Simulation summary

[r²SCAN+rVV10] unsupported (100) nanosheet comprising 8 cationic layers of orthorhombic Pca21-HfO2, top and bottom surfaces each with 2 adsorbed H2O per 25 Å² cell, polar direction c (remark: not checked against measurements): mean effective coordination number CN_eff for cation plane 1 from the top surface and its counterpart from the bottom surface = 6.6, mean effective coordination number CN_eff for cation plane 2 from the top surface and its counterpart from the bottom surface = 6.7, mean effective coordination number CN_eff for cation plane 3 from the top surface and its counterpart from the bottom surface = 6.8, mean effective coordination number CN_eff for cation plane 4 from the top surface and its counterpart from the bottom surface = 6.8
[r²SCAN+rVV10] isolated slab with 6 metal-atom layers built from bulk P42/nmc ZrO2 in the (110) orientation, planes indexed using lattice constants 3.6, 3.6, 5.2 Å, after adsorption of 2 NH3 on each face of the 26 Å² cell (remark: not checked against measurements; it may have no barrier to the lower form; only metastable): mean effective coordination number CN_eff for cation plane 1 from the top surface and its counterpart from the bottom surface = 6.6, mean effective coordination number CN_eff for cation plane 2 from the top surface and its counterpart from the bottom surface = 6.4, mean effective coordination number CN_eff for cation plane 3 from the top surface and its counterpart from the bottom surface = 6.7
[r²SCAN+rVV10] free-standing wz-AlN(10-10) (bulk space group P6_3mc, thickness of 6 cation layers), 3×2 surface cell, no adsorbates (remark: not checked against measurements): mean effective coordination number CN_eff for cation plane 1 from the top surface and its counterpart from the bottom surface = 3.4, mean effective coordination number CN_eff for cation plane 2 from the top surface and its counterpart from the bottom surface = 4.0, mean effective coordination number CN_eff for cation plane 3 from the top surface and its counterpart from the bottom surface = 4.0
[r²SCAN+rVV10] a free-standing (100) film of 12 cation layers cut from rock salt (Fm-3m) MgO, bare (remark: not checked against measurements): mean effective coordination number CN_eff for cation plane 1 from the top surface and its counterpart from the bottom surface = 5.0, mean effective coordination number CN_eff for cation plane 2 from the top surface and its counterpart from the bottom surface = 6.0, mean effective coordination number CN_eff for cation plane 3 from the top surface and its counterpart from the bottom surface = 6.0, mean effective coordination number CN_eff for cation plane 4 from the top surface and its counterpart from the bottom surface = 6.0, mean effective coordination number CN_eff for cation plane 5 from the top surface and its counterpart from the bottom surface = 6.0, mean effective coordination number CN_eff for cation plane 6 from the top surface and its counterpart from the bottom surface = 6.0
[r²SCAN+rVV10] free-standing (100) film of 3 cation layers cut from body-centred tetragonal (P42/mnm) ZnO, orientation given in the axes of a 5.5 × 5.5 × 3.3 Å cell, both faces clean (remark: not checked against measurements): mean effective coordination number CN_eff for cation plane 1 from the top surface and its counterpart from the bottom surface = 3.4, mean effective coordination number CN_eff for cation plane 2 from the top surface and its counterpart from the bottom surface = 3.9
[r²SCAN+rVV10] free-standing (0001)-cut membrane of corundum-structured Al2O3 (R-3c) comprising 8 cationic layers, indices w.r.t. 4.8×4.8×13.0 Å cell, O swapped for 2 F on both sides, 1× per side per 20 Å² (remark: not checked against measurements): mean effective coordination number CN_eff for cation plane 1 from the top surface and its counterpart from the bottom surface = 4.7, mean effective coordination number CN_eff for cation plane 2 from the top surface and its counterpart from the bottom surface = 5.8, mean effective coordination number CN_eff for cation plane 3 from the top surface and its counterpart from the bottom surface = 5.8, mean effective coordination number CN_eff for cation plane 4 from the top surface and its counterpart from the bottom surface = 5.8
[r²SCAN+rVV10] unsupported (001) nanosheet comprising 6 cationic layers of orthorhombic Pca21-Hf0.5Zr0.5O2, polar axis: c, cation order: alternating Hf/Zr planes, cell: 1×2 (53 Å²), positive face: 1 F⁻ added per cell, negative face: 1 O replaced with F per cell (remark: not checked against measurements): ECoN in cation layer 1 (numbered from the positive face of the polarization) = 5.2, ECoN in cation layer 2 (numbered from the positive face of the polarization) = 6.7, ECoN in cation layer 3 (numbered from the positive face of the polarization) = 6.4, ECoN in cation layer 4 (numbered from the positive face of the polarization) = 6.6, ECoN in cation layer 5 (numbered from the positive face of the polarization) = 6.6, ECoN in cation layer 6 (numbered from the positive face of the polarization) = 5.2
[r²SCAN+rVV10] unsupported 6-cation-layer slab model of the rutile (P42/mnm) TiO2 (110) surface, before adsorption (remark: not checked against measurements): mean effective coordination number CN_eff for cation plane 1 from the top surface and its counterpart from the bottom surface = 5.0, mean effective coordination number CN_eff for cation plane 2 from the top surface and its counterpart from the bottom surface = 5.6, mean effective coordination number CN_eff for cation plane 3 from the top surface and its counterpart from the bottom surface = 5.7
[r²SCAN+rVV10] free-standing β-Ga2O3 (100) slab (C2/m phase) with 6 cation layers, indexed on a 12.2 × 3.0 × 5.8 Å cell, 2×1 cell, with 1 × (3 O replaced by 2 N) on each face per 35 Å² cell (remark: not checked against measurements): mean effective coordination number CN_eff for cation plane 1 from the top surface and its counterpart from the bottom surface = 3.6, mean effective coordination number CN_eff for cation plane 2 from the top surface and its counterpart from the bottom surface = 4.9, mean effective coordination number CN_eff for cation plane 3 from the top surface and its counterpart from the bottom surface = 4.9
[r²SCAN+rVV10] a free-standing (001) film of 8 cation layers cut from rutile (P42/mnm) SnO2, bare (remark: not checked against measurements): mean effective coordination number CN_eff for cation plane 1 from the top surface and its counterpart from the bottom surface = 4.0, mean effective coordination number CN_eff for cation plane 2 from the top surface and its counterpart from the bottom surface = 5.9, mean effective coordination number CN_eff for cation plane 3 from the top surface and its counterpart from the bottom surface = 6.0, mean effective coordination number CN_eff for cation plane 4 from the top surface and its counterpart from the bottom surface = 6.0
[r²SCAN+rVV10] freestanding (111)-oriented cubic fluorite CeO2 (Fm-3m) film 5 cation layers thick, 3 H2O(ads) per side per cell, cell area 51 Å² (remark: not checked against measurements; sensitive to the arrangement of H): cation layer 1 effective coordination number (layers numbered from the higher-vacuum-level side) = 7.3, cation layer 2 effective coordination number (layers numbered from the higher-vacuum-level side) = 8.0, cation layer 3 effective coordination number (layers numbered from the higher-vacuum-level side) = 8.0, cation layer 4 effective coordination number (layers numbered from the higher-vacuum-level side) = 8.0, cation layer 5 effective coordination number (layers numbered from the higher-vacuum-level side) = 7.2